Relaxed structures from a DFT study of these cases:
- solid Cr(C15H39N4Si3) (C15H39N4Si3 has SMILES C[Si](C)(C)[N-]CCN(CC[N-][Si](C)(C)C)CC[N-][Si](C)(C)C); molecular crystal
- gaseous Cr(C15H39N4Si3) (C15H39N4Si3 has SMILES C[Si](C)(C)[N-]CCN(CC[N-][Si](C)(C)C)CC[N-][Si](C)(C)C)

They can include metastable forms, forms that only their symmetry keeps from distorting, and reference structures, such as a clean host or a free molecule. Many lattices were held, and may come from another functional.

The crystal (Cr(C15H39N4Si3), net moment 12 μB), relaxed in rev-vdW-DF2 with the lattice free:
{"group": "P2_1/c", "cell": {"a": 9.003, "b": 15.611, "c": 18.463, "beta": 116.27}, "sites": [["C", "4e", 0.0538, 0.6025, 0.5715], ["C", "4e", 0.1076, 0.7159, 0.0237], ["C", "4e", 0.1125, 0.6316, 0.4227], ["C", "4e", 0.1371, 0.1631, 0.7769], ["C", "4e", 0.1689, 0.243, 0.8299], ["C", "4e", 0.1778, 0.0617, 0.3884], ["C", "4e", 0.2772, 0.0405, 0.2502], ["C", "4e", 0.2925, 0.6648, 0.2568], ["C", "4e", 0.301, 0.0752, 0.727], ["C", "4e", 0.3244, 0.1421, 0.6723], ["C", "4e", 0.3278, 0.6761, 0.861], ["C", "4e", 0.3596, 0.0689, 0.8716], ["C", "4e", 0.4047, 0.1869, 0.0781], ["C", "4e", 0.4506, 0.5684, 0.5899], ["C", "4e", 0.4555, 0.5674, 0.0781], ["Cr", "4e", 0.4778, 0.2257, 0.8246], ["H", "4e", 0.016, 0.1511, 0.1172], ["H", "4e", 0.0292, 0.2133, 0.505], ["H", "4e", 0.0456, 0.1201, 0.7834], ["H", "4e", 0.0482, 0.0746, 0.345], ["H", "4e", 0.0546, 0.2179, 0.3044], ["H", "4e", 0.0801, 0.6243, 0.6328], ["H", "4e", 0.0811, 0.1065, 0.9667], ["H", "4e", 0.085, 0.1832, 0.7131], ["H", "4e", 0.0899, 0.5345, 0.576], ["H", "4e", 0.119, 0.5614, 0.4184], ["H", "4e", 0.143, 0.0403, 0.2105], ["H", "4e", 0.1505, 0.6771, 0.9869], ["H", "4e", 0.1524, 0.6851, 0.0832], ["H", "4e", 0.188, 0.2241, 0.8914], ["H", "4e", 0.1894, 0.0355, 0.6927], ["H", "4e", 0.1899, 0.5078, 0.9001], ["H", "4e", 0.1935, 0.6604, 0.3988], ["H", "4e", 0.1964, 0.6979, 0.2043], ["H", "4e", 0.2007, 0.0941, 0.4456], ["H", "4e", 0.2056, 0.1761, 0.6369], ["H", "4e", 0.2276, 0.6451, 0.8085], ["H", "4e", 0.2296, 0.6289, 0.2868], ["H", "4e", 0.273, 0.7068, 0.8972], ["H", "4e", 0.3101, 0.0025, 0.862], ["H", "4e", 0.3164, 0.2326, 0.0347], ["H", "4e", 0.319, 0.1012, 0.9129], ["H", "4e", 0.3196, 0.5267, 0.7601], ["H", "4e", 0.3327, 0.1383, 0.0924], ["H", "4e", 0.3378, 0.073, 0.2173], ["H", "4e", 0.3527, 0.1075, 0.6274], ["H", "4e", 0.354, 0.6183, 0.2342], ["H", "4e", 0.367, 0.5768, 0.1038], ["H", "4e", 0.4055, 0.542, 0.5279], ["H", "4e", 0.4078, 0.5228, 0.6229], ["H", "4e", 0.4097, 0.0325, 0.751], ["H", "4e", 0.4115, 0.6253, 0.8985], ["H", "4e", 0.4119, 0.6058, 0.0225], ["H", "4e", 0.4504, 0.0007, 0.5611], ["H", "4e", 0.4703, 0.1549, 0.0473], ["N", "4e", 0.2936, 0.1183, 0.7961], ["N", "4e", 0.3124, 0.209, 0.3336], ["N", "4e", 0.3851, 0.6549, 0.5892], ["N", "4e", 0.4554, 0.2032, 0.7202], ["Si", "4e", 0.1725, 0.6688, 0.5294], ["Si", "4e", 0.3276, 0.098, 0.3483], ["Si", "4e", 0.4432, 0.744, 0.3282]]}

A free molecule (15 C, 1 Cr, 39 H, 4 N and 3 Si atoms, net moment 3 μB), relaxed in rev-vdW-DF2:
62
pbc="F F F"
H -2.731 -1.415 1.34
H -1.83 -2.226 2.632
H 1.087 0.864 3.054
H 1.533 2.508 2.567
H -1.618 2.925 -0.283
H -3.097 2.188 -0.922
H -0.856 -0.153 3.416
H -2.626 0.077 3.311
H -0.851 2.362 3.4
H -0.687 2.991 1.734
H -3.315 0.698 0.973
H -3.118 2.361 1.601
H -0.294 -4.02 3.024
H 1.303 -3.246 2.881
H 1.021 -4.859 2.18
H 2.352 -2.244 0.134
H 1.378 -2.474 -1.342
H 2.069 -3.883 -0.502
H -2.092 -4.315 0.456
H -0.76 -5.204 -0.318
H -1.472 -3.783 -1.124
H 2.095 1.306 -2.119
H 2.704 -0.274 -1.56
H 3.846 1.039 -1.934
H 4.104 0.922 2.348
H 5.132 0.777 0.905
H 3.971 -0.514 1.308
H 2.399 3.829 -0.335
H 4.141 3.496 -0.168
H 3.143 3.724 1.28
H -3.985 1.122 -2.873
H -3.669 -0.608 -2.588
H -3.421 0.096 -4.206
H 0.096 2.409 -3.455
H -1.556 3.061 -3.378
H -1.075 2.028 -4.743
H 0.603 -0.661 -3.003
H -0.596 -1.026 -4.266
H -0.776 -1.733 -2.642
N -0.63 -1.502 1.009
N 1.214 1.139 0.947
N -1.362 0.929 -0.976
C -1.779 -1.386 1.912
C 0.899 1.644 2.287
C -2.179 1.969 -0.342
C -1.702 -0.081 2.715
C -0.566 2.093 2.361
C -2.604 1.535 1.066
C 0.565 -3.87 2.351
C 1.605 -2.893 -0.35
C -1.176 -4.198 -0.147
C 2.858 0.814 -1.496
C 4.123 0.577 1.301
C 3.15 3.291 0.267
C -3.313 0.286 -3.125
C -0.962 2.176 -3.656
C -0.469 -0.827 -3.188
N -1.438 1.046 1.812
Si 0.068 -3.072 0.714
Si 2.795 1.437 0.274
Si -1.513 0.652 -2.69
Cr -0.133 0.097 0.168
